amorphous-phase InGaZnO<sub>4</sub>, Zn atom (neighbours O at 1.89, 1.91 and 2.05 Å; H at 1.82 Å; nearest metal Zn at 3.17 Å; 1.82 Å from the defect) at an O vacancy with one H 2.7 Å away (charge 0; as H on metal; the missing O was bonded to 1 In, 1 Ga and 1 Zn; the metals nearest to the vacant site are In at 2.0 Å, Zn at 2.1 Å, Zn at 2.3 Å, Zn at 3.1 Å and In at 3.2 Å)
functional: r2SCAN
remark: not checked against measurements; a learned potential made the glass; the structure isn't a minimum in HSE06; it may ionize in a larger cell; the isotropic part lacks core polarization; this form is never the stable one in HSE06
isotropic ⁶⁷Zn hyperfine coupling: 8.5 MHz
principal ⁶⁷Zn hyperfine value (smallest in size): 6.0 MHz
principal ⁶⁷Zn hyperfine value (middle in size): 6.8 MHz
principal ⁶⁷Zn hyperfine value (largest in size): 12.6 MHz